Calculated properties

a-In-Ga-Zn-O (In:Ga:Zn = 1:3:6) containing an O_i defect by HSE06 (remark: a learned potential made the glass; not checked against measurements; it may sooner change its charge at most sites; a lower hop is often missed) -> standard deviation over sites of the lowest single-hop barrier (charge 0, the O-O bond passes to another pair of O) 0.32 eV
O-site F dopant in amorphous InGaZnO (In/Ga/Zn = 3/2/1) by HSE06 (relaxed in HSE06) (remark: a learned potential made the glass; not checked against measurements; a lower hop is often missed; one hop doesn't show how mobile it is) -> standard deviation over sites of the lowest single-hop barrier (charge +1, F moves to another place) 0.51 eV
O-vacancy defect in a-In-Ga-Sn-O of metal composition In:Ga:Sn = 1:1:1 (atomic) by HSE06 (remark: a learned potential made the glass; not checked against measurements) -> standard deviation over sites of the lowest single-hop barrier (charge +2, the vacancy moves) 0.39 eV
F-for-O substitution in amorphous In-Zn oxide with 1 In to every 1 Zn by HSE06 (remark: a learned potential made the glass; not checked against measurements; a lower hop is often missed; one hop doesn't show how mobile it is; the sites that gave a value needn't be typical) -> standard deviation over sites of the lowest single-hop barrier (charge +1, F moves to another place) 0.67 eV